elementary step Si3H8* → SiH3SiH2* + SiH3* on the Ru/Si-terminated (110) surface of RuSi in the CsCl structure type; RPBE//rev-vdW-DF2 (remark: not checked against measurements; an adsorbate has partly split; a bond is so stretched that an adsorbate may be little more than its pieces); ΔrE for separately adsorbed species -0.09 eV
the reaction MoH2* + H* → MoH* + H2* on Si-terminated Mo3Si(110); r2SCAN+rVV10//rev-vdW-DF2 (remark: this method puts whole depositions too far uphill); ΔrE for separately adsorbed species 0.01 eV
dissociation step *HCOOH → *HCO + *OH on Br/Mo(110) with 5.3 Br atoms per nm² already on the surface, 1.12 nm² cell; r2SCAN+rVV10//rev-vdW-DF2 (remark: not checked against measurements; the layer rearranges into a higher form than its reference, and a lower one may exist); ΔrE for separately adsorbed species -1.50 eV
(101)-oriented α-cristobalite SiO2 with surface Si–H species at an areal density of 4.9 nm⁻², reaction Si-H* + HfCl4 → Si-Cl* + HfHCl3, 1.63 nm² cell; r2SCAN+rVV10 (remark: not checked against measurements); reaction energy to the adsorbed products, relative to the separated reactants 0.54 eV; energy of the separated products relative to the separated reactants 1.07 eV; desorption energy E_des of the gas-phase product 0.53 eV
pristine TiN(100), reaction MoO2Cl2 → MoO2Cl2* (between the inhibitors) at a full inhibitor layer of pivalic acid (bound by tBuCOOH → C5H9O2* + ½ H2; 3.9 per nm²), less one molecule per cell,, 1.78 nm² cell; optB88-vdW//r2SCAN+rVV10 (remark: not checked against measurements); reaction energy to the adsorbed products, relative to the separated reactants -2.67 eV
step in which adsorbed CH3C(O)CC(CH)O and adsorbed O react to give adsorbed CH2C(O)CC(CH)O and adsorbed OH on Ir(211); RPBE//rev-vdW-DF2 (remark: not checked against measurements); ΔrE for separately adsorbed species -0.13 eV
step in which adsorbed CCH2CH2C and adsorbed O react to give adsorbed CCH2CHC and adsorbed OH on Ru(0001); optB88-vdW//rev-vdW-DF2 (remark: not checked against measurements); ΔrE for separately adsorbed species 0.58 eV
reaction Ta(CH3NCH2)(N(CH3)2)* → Ta(N(CH3)2)* + CH3NCH2* on Al-terminated Al3Ta(110); r2SCAN+rVV10//rev-vdW-DF2 (remark: this method puts whole depositions too far uphill); ΔrE for separately adsorbed species 1.41 eV